DFT results

compound & symmetry & case & theory & free-carrier plasma frequency ω$_p$ [eV] \\
\hline
BaMg$_2$Pb$_2$ & #139 & - & r2SCAN, from the optical spectrum & 2.70 \\
Sn$_2$SbTe & #123 & wavelength: 633, thickness: 10 & PBEsol, from the optical spectrum & 6.25 \\
Pd$_2$CdIn$_2$ & #164 & wavelength: 633, thickness: 10 & PBEsol, from the optical spectrum & 6.58 \\
Sc$_4$Zr$_4$Pt$_7$Cu & #215 & - & r2SCAN, from the optical spectrum & 5.23 \\
Ba$_2$Bi & #139 & - & r2SCAN+rVV10, from the optical spectrum & 1.91 \\
TiSiN$_2$F & #160 & - & r2SCAN+rVV10, from the optical spectrum & 2.13 \\
Nb$_4$C$_2$SCl$_2$ & #160 & wavelength: 1240, thickness: 10 & r2SCAN+rVV10, from the optical spectrum & 4.36 \\
LiBa$_2$AgTe$_4$ & #115 & - & r2SCAN, from the optical spectrum & 4.27 \\
NaMgSn & #194 & - & r2SCAN+rVV10, from the optical spectrum & 5.03 \\
Ca$_3$NiPd & #12 & - & r2SCAN, from the optical spectrum & 2.84 \\
4Hb-tantalum disulfide & - & wavelength: 633, thickness: 10 & r2SCAN+rVV10, from the optical spectrum & 3.52 \\
Mg$_3$PdZn$_3$Al$_2$ & #189 & - & r2SCAN, from the optical spectrum & 5.90 \\
Heusler ScPd2In & Fm-3m & - & r2SCAN, from the optical spectrum & 5.90 \\
ZrSi2 & Cmcm & - & r2SCAN+rVV10, from the optical spectrum & 3.72 \\
Li$_3$CaHg$_2$ & #191 & wavelength: 555, thickness: 10 & PBEsol, from the optical spectrum & 5.12 \\
MgCuAl & #62 & - & r2SCAN+rVV10, from the optical spectrum & 5.93 \\
Li$_5$Al$_6$H$_4$ & #164 & wavelength: 633, thickness: 10 & r2SCAN+rVV10, from the optical spectrum & 6.19 \\
BaSrSi4 & P6/mmm & - & r2SCAN, from the optical spectrum & 5.26 \\
CaPdP & #187 & - & r2SCAN, from the optical spectrum & 5.35 \\
PbMo$_2$O$_6$ & #123 & wavelength: 633, thickness: 10 & PBEsol, from the optical spectrum & 4.29 \\
LiAuBi & F-43m & - & r2SCAN, from the optical spectrum & 5.77 \\
InNbS$_2$ & #187 & - & r2SCAN, from the optical spectrum & 3.23 \\
YHfN$_2$ & #166 & - & r2SCAN, from the optical spectrum & 6.40 \\
Y4PdAg3 & Im-3m & - & r2SCAN, from the optical spectrum & 5.08 \\